Simulation summary

Calculations on orthorhombic AsGa5N2P2 [Imm2] with HSE06 yield a calculated Eg^dir of 1.334 eV.

Calculations on AgBiSnS4 [Imma] with HSE06 yield a calculated band-gap energy of 0.83 eV.

With r²SCAN, we obtain for Nb4Cu [C2/m] (remark: without LO-TO splitting) a top zone-centre optical mode of 209 cm-1.

With PBEsol+DMFT, we obtain for tetragonal CoLaMnP2 [I-4m2] (on the lattice of SrMnCoP2) a maximum PM-phase persistent d-shell moment of 0.401 μ_B, a maximum instantaneous local moment of a d shell of 1.940 μ_B and a quasiparticle mass renormalization of 1.280.

Calculations on rhombohedral AlPt2Y [R-3m] with r²SCAN yield a density of states N(E) averaged over approximately EF ± 0.2 eV of 0.459 states/eV per atom, an average band velocity magnitude at EF of 6.672 10⁵ m/s, a Drude plasma energy ħω_p averaged over directions of 6.035 eV, a Drude plasma frequency for light polarized in the basal plane of 6.617 eV, an intraband plasma energy for polarisation parallel to the c axis of 4.660 eV and a direction-averaged ρλ of 10.78 10⁻¹⁶ Ω m².

With PET-OMat-S (machine-learned potential), we obtain for monoclinic CuGa6Ti3Zn2 [C2/m] an incompressibility of 101 GPa.

With r²SCAN, we obtain for monoclinic Ag2S2SeSiTeZn [Cm] an average electron effective mass of 0.16 m0.

With LDA, we obtain for tetragonal Au2CoIrSr8 [I4/mmm] a density of states N(E) averaged over approximately EF ± 0.4 eV of 0.836 states/eV per atom.